Simulation summary

Compound & Symmetry & System & Functional & Remark & Result \\
\hline
tetragonal Pt2Zr3Hf & P4mm, No. 99 & - & LDA & - & density of electronic states g(E) within roughly 0.2 eV on either side of the Fermi level 0.531 states/eV per atom \\
tetragonal CuZrSc4 & P4/mmm, No. 123 & - & r²SCAN+SOC & - & volume per atom 22 Å^3/atom \\
Ga4PAs2Sb & I-4 & - & PET-OMAD-S (machine-learned potential) & - & volume per atom 23 Å^3/atom \\
tetragonal Sn2Ru & I4/mcm, No. 140 & - & TM & - & density of electronic states g(E) within roughly 0.4 eV on either side of the Fermi level 0.655 states/eV per atom \\
monoclinic LiYCaS3 & C2/m, No. 12 & - & PBEsol & without LO-TO splitting & top zone-centre optical mode 416 cm^-1 \\
cubic ZnBe3Se4 & P-43m, No. 215 & ε_biax = +1.5% in the (110) plane, all other strains zero & HSE06 & - & computed electronic band gap 3.6 eV \\
tetragonal Pt2Ir & I4/mmm, No. 139 & - & PBEsol & - & basal-plane ρλ 3.816 10⁻¹⁶ Ω m²; c-axis resistivity scaling figure of merit (ρ0λ) 3.998 10⁻¹⁶ Ω m² \\
trigonal TiWSi3C5 & P3m1, No. 156 & uniaxial strain ε = -2.4% along [11-20] & HSE06 & - & volume per atom 11 Å^3/atom \\
monoclinic ZnHgCdSe3 & Cm, No. 8 & - & TASK & - & computed electronic band gap 1.2 eV \\
tetragonal Ga3BP4 & P-4m2, No. 115 & - & MACE-MPA-0 (machine-learned potential) & - & lowest Γ-point phonon frequency excluding acoustic modes (imaginary reported as negative) 81.03 cm^-1 \\
orthorhombic Ru3Zr2GeSi3 & Amm2, No. 38 & - & HSE06 & - & computed electronic band gap 0.0 eV \\
Hf2Si2SeS & P4mm & - & PET-OMAD-S (machine-learned potential) & - & lowest Γ-point phonon frequency excluding acoustic modes (imaginary reported as negative) 93.73 cm^-1 \\
orthorhombic HgRh2Ca2 & Immm, No. 71 & - & BLYP & - & lowest Γ-point phonon frequency excluding acoustic modes (imaginary reported as negative) 66.11 cm^-1 \\
orthorhombic HgCd2MgS4 & Amm2, No. 38 & - & PET-OMat-S+D3(BJ) (machine-learned potential) & without LO-TO splitting & top zone-centre optical mode 334 cm^-1 \\
rhombohedral ScInO3 & R32, No. 155 & in the unit cell of InGaO3 & r2SCAN & - & ⟨dNN⟩ 2.032 angstrom; Sc-site bond length averaged over the 6 nearest neighbours 2.070 angstrom \\
rhombohedral Bi2BeCs4 & R-3m, No. 166 & - & v2-sregTM & - & computed electronic band gap 0.7 eV \\